Computed values

1. As2 Ce1 Rh2 (space group P4/nmm, #129), (100) surface: r2SCAN γ_surf 0.96 J m⁻²
2. HfNiBi (space group Pmma), (001) surface, no spin: r2SCAN+rVV10 γ_surf 0.23 J m⁻²
3. As1 Sc3 Te3 (space group P2_1/m, #11), (001) surface: r2SCAN+rVV10 γ_surf 0.39 J m⁻²
4. ordered CdSe0.8S0.2 (space group I-4m2, #119), (101) surface: r2SCAN γ_surf 0.45 J m⁻²
5. Ca7 O24 Pb1 Ti8 (space group I-4m2, #119), (001) surface: r2SCAN γ_surf 1.14 J m⁻²
6. O3 Pb1 Zr1 (space group I4/m, #87), (130) surface: r2SCAN γ_surf 0.40 J m⁻²
7. ferroelectric LiTaO3 (space group R3c, #161), (02-21) surface: r2SCAN+rVV10 γ_surf 1.61 J m⁻²
8. Hg1 K2 Sn1 Te4 (space group I-42m, #121), (110) surface: r2SCAN+rVV10 γ_surf 0.32 J m⁻²
9. K2AuHg (space group P21/m), (10-2) surface: r2SCAN γ_surf 0.24 J m⁻²
10. CaF2-type CoSi2, (111) surface, NSP calculation: PBEsol γ_surf 1.70 J m⁻²
11. Ga24Ge5O46(CO2) (space group P2/m), (10-1) surface: r2SCAN γ_surf 1.14 J m⁻²
12. Ag2 Sn1 Te3 (space group Cc, #9), (110) surface: r2SCAN γ_surf 0.24 J m⁻²
13. Bi2 O1 Se2 (space group C2/m, #12), (100) surface: r2SCAN+D4 γ_surf 0.21 J m⁻²
14. Co1 Cu1 (space group R-3m, #166), (02-21) surface: r2SCAN γ_surf 2.16 J m⁻²
15. Pb8 Ru1 Sn7 Te16 (space group Cm, #8), (021) surface: r2SCAN+rVV10 γ_surf 0.34 J m⁻²
16. Cl6 Cs2 Rb1 Y1 (space group Fm-3m, #225), (100) surface: r2SCAN (remark: perhaps lowered by a distortion) γ_surf 0.17 J m⁻²
17. Co3 Ru1 Sc4 (space group Im-3m, #229), (211) surface: r2SCAN γ_surf 2.10 J m⁻²
18. Cu2Au (space group P-3m1), (01-11) surface: r2SCAN γ_surf 0.99 J m⁻²
19. In1 Mg3 Rh1 (space group Cmcm, #63), (170) surface: r2SCAN γ_surf 1.07 J m⁻²
20. NbFeSb (space group F-43m), (111) surface, no spin: r2SCAN (remark: may be polar) γ_surf 2.06 J m⁻²
21. Cr3Si (space group Pm-3n), (210) surface: r2SCAN γ_surf 2.52 J m⁻²
22. Ca1 Ge1 Na1 Pt2 (space group Cc, #9), (101) surface: r2SCAN γ_surf 0.94 J m⁻²
23. CePtSi (space group I41md), (110) surface: r2SCAN γ_surf 1.24 J m⁻²
24. Ba1 O6 Sr5 (space group C2/m, #12), (10-1) surface: r2SCAN γ_surf 0.56 J m⁻²
25. Ag2 Ge1 Se1 Te2 (space group Imm2, #44), (100) surface: r2SCAN+rVV10 γ_surf 0.30 J m⁻²
26. Ba3 In1 N1 (space group C2/m, #12), (110) surface: r2SCAN γ_surf 0.35 J m⁻²
27. O1 Ti3 Zn3 (space group Fd-3m, #227), (331) surface: r2SCAN+rVV10 γ_surf 2.21 J m⁻²
28. Br4 Rb1 Tm1 (space group C2/c, #15), (130) surface: r2SCAN+rVV10 (remark: perhaps lowered by a distortion) γ_surf 0.13 J m⁻²
29. tausonite (SrTiO3), (210) surface: r2SCAN+rVV10 γ_surf 1.50 J m⁻²
30. C4 Nb1 Ti5 (space group C2/m, #12), (100) surface: r2SCAN γ_surf 1.83 J m⁻²
31. As1 Sb1 (space group R3m, #160), (01-15) surface: LDA γ_surf 0.46 J m⁻²
32. B1 Rh3 Zr1 (space group Pm-3m, #221), (110) surface: r2SCAN γ_surf 2.30 J m⁻²